formula, symmetry, theory, remark, result, lab value
KYBe₄N₄, P4/mcc, HSE, -, theoretical lowest direct bandgap 3.41 eV, -
rhombohedral Bi2Te3, R-3m, HSE, -, theoretical lowest direct bandgap 0.96 eV, smallest direct gap 0.18 eV
LuY₃O₆, R-3, r²SCAN, -, theoretical lowest direct bandgap 4.46 eV, -
BaV2Cl6, P-31m, r2SCAN+U, -, theoretical lowest direct bandgap 3.14 eV, -
BaP₂, P2₁/c, HSE, -, theoretical lowest direct bandgap 1.12 eV, -
V2O3F3, Pm, r2SCAN+U+rVV10, -, theoretical lowest direct bandgap 1.42 eV, -
RbDyS₂, R-3m, HSE, 4f levels left out, theoretical lowest direct bandgap 3.83 eV, -
CrO, R-3m, r2SCAN+U, -, theoretical lowest direct bandgap 0.47 eV, -
Na₂CaBiH, P4/mmm, HSE, -, theoretical lowest direct bandgap 1.97 eV; crystallographic density D_x 4.34 g/cm3; energy relative to competing phases 28 meV/atom, -
YBiS₃, Pnma, HSE06+D3, -, theoretical lowest direct bandgap 2.43 eV; crystallographic density D_x 5.95 g/cm3; energy relative to competing phases 5 meV/atom, -
La2NbReN6, P21, HSE, -, theoretical lowest direct bandgap 1.13 eV, -
Cs₂LiP, P6₃/mmc, HSE, -, theoretical lowest direct bandgap 0.89 eV, -
BiAuF₆, C2/c, HSE, -, theoretical lowest direct bandgap 3.51 eV; theoretical band gap including spin-orbit coupling 3.53 eV, -
ordered Cs₁.₅Rb₀.₅O, R3m, HSE, -, theoretical lowest direct bandgap 1.99 eV; crystallographic density D_x 3.98 g/cm3; energy relative to competing phases 4 meV/atom, -
BaSiO₃, I-4, HSE, -, theoretical lowest direct bandgap 5.71 eV, -
Ba₂CrOsO₆, P-6m2, r2SCAN+U, -, theoretical lowest direct bandgap 0.87 eV, -